1. ordered Hf0.5Zr0.5O2 (Pmmn, no. 59), -1% uniaxial strain parallel to [100]: PBE longest center-to-vertex distance in the Hf coordination polyhedron 2.073 Å, average strain perpendicular to the loading direction 0.360 %
2. HfZr3O8 (C222), +1.5% biaxial strain in the (001) plane: PBE longest center-to-vertex distance in the Hf coordination polyhedron 2.164 Å, ε_⊥ (normal to the (001) plane) -1.876 %